formula; system; theory; remark; rising-edge energy at 0.25 Mb in the O K-edge absorption spectrum [eV]; spectral centroid Ec of the oxygen K-edge absorption in the range 528 to 548 eV [eV]; O K-edge XAS peak position (only peak) [eV]
amorphous InGaZnO4 of low density (4.75 g/cm³); O atom (neighbours Ga at 1.86 Å (which has 4 O), Ga at 1.86 Å (4 O), Zn at 2.03 Å (4 O)), defect-free, quenched sample 3, 1 eV broadening, energy scale calibrated to ZnO's measured peak; LAK with a full core hole on r²SCAN geometries; "such values missed their lab check; a learned potential made the glass"; 532.42; 538.38; 535.1